Calculated properties

| compound | space group | system | functional | remark | result |
|---|---|---|---|---|---|
| amorphous In-Ga-Zn-O (In:Ga:Zn = 5:1:3) | - | O atom (neighbours Zn at 1.84 Å (which has 3 O), Zn at 2.01 Å (5 O), In at 2.18 Å (6 O), In at 2.22 Å (6 O); 3.13 Å from the defect) at an O vacancy (charge +2; the missing O was bonded to 1 Ga and 2 Zn; nearest metals Zn at 2.4 Å, Zn at 2.5 Å, Ga at 2.7 Å, In at 2.9 Å and Ga at 3.4 Å), broadening width 1 eV, energies corrected to reproduce the experimental peak in ZnO | r2SCAN with half a core hole | such values missed their lab check; a learned potential made the glass | O K-edge onset energy (σ = 0.25 Mb) 530.99 eV; centre of gravity of the oxygen K-edge X-ray absorption spectrum over 528–548 eV 538.77 eV; energy position of peak 1 of 3 in the O K-edge X-ray absorption near-edge structure 535.0 eV; O K-edge XAS peak position (peak 2 of 3) 538.4 eV; O K-edge XAS peak energy E_peak (3rd of 3) 540.1 eV |
| Si2H6* on Si-terminated NbSi2(10-12) | - | - | rev-vdW-DF2 | some starts fell apart, so it may be short-lived | minimum Si-Si bond length between adsorbate and surface 2.67 Å; smallest bond length between Si of the adsorbate and Nb of the surface 2.69 Å; smallest bond length between H of the adsorbate and Nb of the surface 1.89 Å; longest Si-H bond length in the adsorbate 1.77 Å; Si–Si bond distance in the adsorbate 2.38 Å |
| CuAl | C2/m | Co on Cu's site, the 4i Cu site whose nearest neighbor is Al at 2.49 Å, cell with β = 125° | PBEsol + defect scattering theory | not checked against measurements | average residual resistivity per at.% over crystal directions, dilute limit 4.93 μΩ cm per at.% |
| Ru(0001) (clean surface) | - | reaction [C2H3O2]* + AlMe3 → Me* + [C2H3O2]AlMe2* (AlMe3 = trimethylaluminium) at a full inhibitor layer of acetic acid (bound by AcOH → C2H3O2* + ½ H2; 7.6 per nm²), 1.57 nm² supercell | r2SCAN+rVV10 | not checked against measurements | E_TS − E(separated reactants) 0.72 eV; activation barrier from the adsorbed state 1.55 eV |
| diamond cubic Si | - | carbon–zinc complex (C_Si–Zn_Si), defect charge 0, total spin 1, approximate point group C3v | PBEsol on HSE06 geometries | - | total spin population on the C atoms 0.02 electrons; total spin population on the Si atoms 1.81 electrons; total spin population on the Zn atoms 0.17 electrons |
| amorphous SiO2 with 4.1 OH per nm² | - | reaction O-H* + Ru(dmpd)2 → O-Ru(dmpd)* + Hdmpd (Ru(dmpd)2 = bis(2,4-dimethylpentadienyl)ruthenium) at a full inhibitor layer of bis(dimethylamino)dimethylsilane (bound by SiMe2(NMe2)2 + H* → SiC4H12N* + C2H7N; 2.1 per nm²), less one molecule per cell,, 1.45 nm² cell, gas at 10 Pa | transition-state theory on HSE06-D3(BJ)//r2SCAN+rVV10 | not checked against measurements; one patch of a glass that a learned potential made; the reference layer relaxed to a lower form; the slab has a lower form; with estimated vibrations | log10(r_net / s⁻¹) per site at 150 °C, competing reactions neglected -8.3; log10(r_net / s⁻¹) per site at 250 °C, competing reactions neglected -7.0; log10(r_net / s⁻¹) per site at 350 °C, competing reactions neglected -6.1 |
| Lu2Ni12P7 | P-6 | r2SCAN-optimized geometry | r2SCAN | - | Fermi velocity averaged over the Fermi surface 2.09 ×10⁵ m/s |
| layered hexagonal GaN, held flat, with Si substituted on 18.8% of cation sites and 6.25% of cation sites left vacant for charge compensation | - | zero stress, one Ga36Si9N48 special quasirandom structure (SQS) | PBEsol | not checked against measurements | energy relative to the wurtzite phase 400.0 meV per formula unit |
| gas-phase reaction CH3NCCH2 → CH2CN + CH3 | - | - | ωB97M(2)//PBE0-D3(BJ) | - | reaction enthalpy at 298 K 223.9 kJ/mol |
| isolated neutral P–Mo atom pair | - | lowest-energy electronic solution found, vs. two non-interacting atoms | scalar-relativistic CCSD(T) | not checked against measurements | interaction potential at an internuclear distance of 2 Å -2.741 eV |
| amorphous In-Ga oxide (In:Ga = 1:1) | - | O atom (of a hydroxyl; neighbours Ga at 1.90 Å (which has 4 O), In at 2.28 Å (6 O), In at 2.56 Å (7 O); H at 0.979 Å; 0.98 Å from the defect) at interstitial H (charge +1; as a hydroxyl; nearest metals Ga at 2.4 Å, In at 2.7 Å, Ga at 3.0 Å, Ga at 3.0 Å and In at 3.1 Å), 1 eV broadening, energy scale calibrated to ZnO's measured peak | LAK with a full core hole on r2SCAN geometries | not checked against measurements; a learned potential made the glass | O K-edge absorption intensity at the top of peak 1 of 3 (as a cross section) 1.29 Mb; σ_abs at O K-edge peak 2 of 3 1.01 Mb; O K-edge XANES intensity at the top of peak 3 of 3 (as a cross section) 0.66 Mb |
| amorphous SiOCN containing 11 atomic percent hydrogen (modeled as Si40O40N18C10H14) | - | reaction Si-C + NH3 → Si-NH2 + H-C of one molecule with one Si-C bond, at one 1.98 Å bond picked for a low transition state and for a low product, with the attacked Si bonded to 2 O, 1 N and 1 C, and the leaving C to 2 H and 2 Si at angles of 97°, 109° and 140° to the bond | r2SCAN on r2SCAN+rVV10 geometries | barely checked against measurements; the glass is a bond-switching model; other bonds change too; probably about 0.2 eV too low, to judge by coupled cluster on molecules; includes the molecule's move from another atom, where it may react more easily | E_a (from the molecule's lowest state next to the bond) 0.58 eV |
| amorphous W4N with one W atom replaced by Rh | - | mean value over the sites sampled | PBEsol on r2SCAN geometries | not checked against measurements; a learned potential made the glass; some hops differ from the host atom's; sites were chosen for an easy hop of the host's atom | defect-pair binding energy with a neighbouring V_W (positive: attractive, negative: repulsive) 0.07 eV; vacancy-assisted diffusion activation energy measured from the W self-diffusion value (difference of migration barriers, less the binding to the vacancy) -0.14 eV |
| α-Al2O3 | R-3c | carbon–oxygen complex (C_Al–O_i), charge 0, spin 1/2, about C1 symmetry, nucleus: O with 4 Al at 1.82 to 2.08 Å, 2.23 Å from the atom with the most spin | HSE06 | this charge is never the stable one | ¹⁷O HFC principal value A_ii (lowest in magnitude) -14.2 MHz; ¹⁷O A-tensor eigenvalue of intermediate magnitude -14.3 MHz; largest-magnitude principal value of the ¹⁷O hyperfine tensor -44.0 MHz; core contribution to the ¹⁷O Fermi contact term 7.73 MHz |
| gas-phase reaction Zr(NMe2)3(OEt) → ZrH(NMe2)3 + MeCHO | - | - | transition-state theory on r2SCAN-D4//PBE0-D3(BJ) | not checked against measurements; the saddle lies below the separated products | log10 of the high-pressure-limit unimolecular rate constant k∞ in s⁻¹ at 200 °C -10.5; log10 of the high-pressure-limit unimolecular rate constant k∞ in s⁻¹ at 300 °C -6.4; log10 of the high-pressure-limit unimolecular rate constant k∞ in s⁻¹ at 400 °C -3.5 |
| AlClI2(ads) on Al3Sc(111) with Al/Sc termination | - | - | rev-vdW-DF2 | - | ΔZPE_ads 0 eV; adsorbate net charge from Bader charge analysis -0.93 e; work-function difference between the surface with and without the adsorbate, one adsorbate per 1.16 nm² 0.23 eV; highest-frequency harmonic mode of the adsorbate 404 1/cm |
| low-density amorphous InGaZnO4 (5.24 g/cm³) | - | Zn atom (bonded to 4 O; 3.35 Å from the defect) at interstitial H (charge -1; as a hydroxyl; nearest metals Zn at 2.4 Å, Ga at 2.6 Å, In at 2.6 Å, In at 2.7 Å and Ga at 2.9 Å) | LAK on r2SCAN geometries | such values missed their lab check; a learned potential made the glass; metals trap two of the electrons, and in HSE06 such forms are almost never as stable as charge +1 | C_Q (e²qQ/h) of ⁶⁷Zn 52.4 MHz |
| 4.5×10²⁰ cm⁻³ B-doped SiC (polytype 3C, F-43m, C-site dopant fraction 0.926%) | - | periodically doped with neutral impurities, r2SCAN cell parameters from before doping, excluding SOC | r2SCAN | not checked against measurements | calculated host E_g without dopants 1.720 eV |
| β-Si3N4 | P63/m | hafnium–magnesium complex (Hf_Si–Mg_Si), charge -2, C1 but nearly Cs symmetry, atom: the defect's Mg, with 4 N as neighbours | r2SCAN | - | maximum eigenvalue of the atom's 3×3 on-site Hessian block (all other atoms frozen) 24.5 eV/Å²; middle eigenvalue of the on-site force-constant matrix with all other atoms held fixed 19.8 eV/Å²; on-site force constant along the softest direction (all other atoms fixed) 13.5 eV/Å² |
| ordered Hf0.5Zr0.5O2 | Cmmm | magnesium-for-zirconium substitution (Mg_Zr) | r2SCAN | this charge state isn't settled | minimum Mg–O interatomic distance in charge state +1 1.93 Å; displacement of Mg from the lattice site in charge state +1 0.34 Å; minimum Mg–O interatomic distance in charge state -1 2.10 Å; displacement of Mg from the lattice site in charge state -1 0.06 Å |
| the gas-phase ligand exchange PtCl2(CO)2 + BH3 → PtHCl(CO)2 + BH2Cl | - | - | transition-state theory with Eckart tunneling on PBE0-D3(BJ)//ωB97X-D3(BJ) | not checked against measurements; overstated, as the saddle lies below the reactants | log10 k_HPL at 100 °C (k in cm³/molecule/s) -10.1; log10 k_HPL at 200 °C (k in cm³/molecule/s) -10.7; log10 k_HPL at 300 °C (k in cm³/molecule/s) -11.1; log10 k_HPL at 400 °C (k in cm³/molecule/s) -11.4 |
| polar o-Hf0.5Zr0.5O2 with 18.8% of the cations replaced by Sc and 4.69% of the O sites left vacant as compensation | - | fully relaxed, one Hf13Zr13Sc6O61 special quasirandom structure (SQS), single-domain, x_1 along the long axis and x_3 along P, with P referenced to fluorite | r2SCAN+rVV10 | not checked against measurements; the polar phase is strongly distorted; a more distorted form of the stress-free polar phase is lower; uncertain, as one strain is very soft; functionals disagree widely | 33 component of the piezoelectric strain tensor d 0.3 pm/V |
| electron-attachment-induced fragmentation of vapor-phase HfCl2(NH2)2 into HfCl(NH2)2⁻ and neutral Cl | - | - | CCSD(T)//ωB97X-D3(BJ) | not checked against measurements | 0 K thermochemical limit for the reaction 4.60 eV |
| bixbyite In2O3 | Ia-3 | Er on In's site, C2-symmetric In site, neutral, 1e20 defects/cm³ | HSE06 (partly with r2SCAN force constants) + T-matrix and Boltzmann transport | the same calculation in r2SCAN missed its lab check | lattice thermal conductivity κ_L at 300 K for a boundary mean free path of 20 nm 3.69 W/m·K; lattice thermal conductivity κ_L at 300 K for a boundary mean free path of 100 nm 6.02 W/m·K; lattice thermal conductivity κ_L at 300 K for a boundary mean free path of 1000 nm 9.92 W/m·K |
| 4.5×10²⁰ cm⁻³ Bi-doped SiC (polytype 3C, F-43m, C-site dopant fraction 0.926%) | - | periodically doped with neutral impurities, r2SCAN cell parameters from before doping, excluding SOC | r2SCAN | not checked against measurements | Fermi velocity relative to that of the undoped band, corrected for supercell zone folding 1.01; spectral weight retained by the unfolded band at E_F 72 %; Bi-derived fraction of the band at the Fermi level E_F 3.1 %; projected weight of the undoped band on the atom to be replaced, at the Fermi surface 0.3 % |
| carbon impurity at the CSL Σ5 (310)[001] symmetric tilt boundary in fcc copper | - | solute coverage of one atom per 0.81 nm² | RPBE | only its sign in r2SCAN was checked against measurements | change in Griffith work of interfacial separation per solute atom (Rice-Wang, negative if embrittling), solute at the energetically preferred site on either fracture surface -0.02 eV |
| zinc-blende AlAs | - | lithium interstitial (Li_i) | DD-RSH-CAM + a hydrogenic model with r2SCAN's band mass | a lower state may be missing; this method missed its lab check | charge-state transition level (+1/0) referenced to the VBM 2.19 eV; donor ionization energy (+1/0) 0.04 eV |
| reaction MoI4(g) + Si3H8(g) → MoSi2(s) + SiI4(g) + 4 H2(g) | - | - | optB88-vdW//rev-vdW-DF2 | this method missed its lab check, putting depositions too far uphill | reaction energy from total electronic energies -3.04 eV; thermodynamic driving force as ΔG of reaction at 200 °C, each gas at 1 bar -4.30 eV; thermodynamic driving force as ΔG of reaction at 300 °C, each gas at 1 bar -4.53 eV; thermodynamic driving force as ΔG of reaction at 400 °C, each gas at 1 bar -4.76 eV |
| In-Ga-O in the amorphous phase (In:Ga at. ratio 3:1) | - | In atom (bonded to 6 O at 2.08 to 2.51 Å), sample 4, generated by quenching, no defect introduced | HSE06 on r2SCAN geometries | such values missed their lab check, which had only other elements; a learned potential made the glass | ¹¹⁵In quadrupolar coupling constant C_Q -155 MHz |
| a shorted capacitor of wurtzite AlN (0001) between SrO-ended SrMoO3(001) electrodes | - | 8 cation planes thick, cubic perovskite SrMoO3 strained to fit the film, single domain | LDA on r2SCAN+rVV10 geometries | the same calculation in r2SCAN+rVV10 missed its lab check; an electrode reconstructed; an interface reacted; sensitive to spin; includes any change in the interface's bonding | switching-induced shift of the electron injection barrier (P away from minus toward the electrode) 3.28 eV |
| isolated neutral Zr–I atom pair | - | lowest-energy state found, ratio of the interatomic potential to the unscreened nuclear repulsion | scalar-relativistic r2SCAN | not checked against measurements | screening function at an interatomic distance of 0.8 Å 0.0163; screening function at an interatomic distance of 0.9 Å 0.0116; screening function at an interatomic distance of 1 Å 0.00859 |
| formation of MoNF5* and H* from Mo(NH)F5* on the Mo/N-terminated β-Mo2N(001) slab | - | - | rev-vdW-DF2 | - | length of the breaking N-H bond in the transition state 1.36 Å; magnitude of the TS imaginary frequency with the slab atoms held fixed 1109 1/cm; transition-state net Bader charge of the adsorbate -1.60 e; E_ZPE(TS) − E_ZPE(IS) -0.14 eV |